{"formula": "Ca4Sn2Te3Se3", "sg": "C2/m, no. 12", "xc": "hybrid DFT (HSE06)", "mixing energy relative to Ca2SnTe3 and Ca2SnSe3 in the P-3m1 structure [meV atom⁻¹]": 25.58}